[MACE-MPA-0 (machine-learned potential)] Y2Pt2SnGe (No. 115): E_mix (ref. YPtSn and YPtGe, both F-43m) = 11.44 meV per atom
[GGA-PBEsol] BaPbNb2O6 (Fm-3m), neutral H interstitial, 30-atom cell, from the pure elements: defect formation energy = 1.06 eV
[GGA-PBEsol] alpha-quartz germania (No. 152), neutral vacant O site (Va_O), Ge-rich case, periodic cell with 27 atoms: defect formation energy = 0.69 eV
[GGA-PBEsol] HfIr3, (111) film, about 9 Å thick: unit-cell parameter a = 5.545 angstrom, average nearest-neighbour interatomic distance = 2.718 angstrom, z_max − z_min of the atomic positions = 6.776 angstrom